Computed values

Crystal & Space group & System & Functional & Result & observed \\
\hline
A15 V3Si & No. 223 & - & DFT (PBE) & formation energy -0.47 eV/atom & formation enthalpy = -154.9 kJ/mol (cubic) \\
TiNa3OF5 & No. 4 & - & r2SCAN meta-GGA & magnetic moment 0.00 μB/atom & - \\
Al4Re3W & No. 99 & - & r2SCAN meta-GGA & magnetic moment 0.00 μB/atom & - \\
NiCsO2 & No. 12 & element: Ni & PBEsol+U+V (U and V by linear response) & largest moment of an atom by PBEsol+U+V 0.90 μB & - \\
NaNO2 & No. 113 & - & r2SCAN meta-GGA & formation energy -0.88 eV/atom & NaNO2 (Imm2): formation enthalpy = -359.4 kJ/mol (298 K) \\
rock-salt LaTe & No. 225 & - & DFT (PBE) & density 6.49 g/cm³; cohesive energy 4.92 eV/atom; states at Fermi level 0.77 per eV per atom & density = 6.68 g/cm³ (cubic, theoretical density) \\
SrHf4O9 & I-4 & - & r2SCAN meta-GGA & electronic permittivity by r2SCAN 4.36 & - \\
Ru2CsSe3 & No. 63 & - & r²SCANh & largest atomic moment 0.69 μB; magnetisation 0.00 T & - \\